HSE06 predicts that a two-dimensional crystal of 14H polytype of PbI2 (3-layer slab) has a CBM depth below vacuum of 3.65 eV.

PBEsol gives the (11-20) surface of Ca2AsI (R-3m) (6.5 Å film) a CBM depth below vacuum of 2.86 eV.

r2SCAN+D3(BJ) gives the (010) surface of Ta3O7F (Cmmm) (10.7 Å film) a CBM depth below vacuum of 3.01 eV.

r2SCAN gives a two-dimensional crystal of HgSe a CBM depth below vacuum of 4.01 eV.